r²SCAN gives AlMnSi in P4/nmm, No. 129 a magnetic moment per atom of 0.71 μB per atom.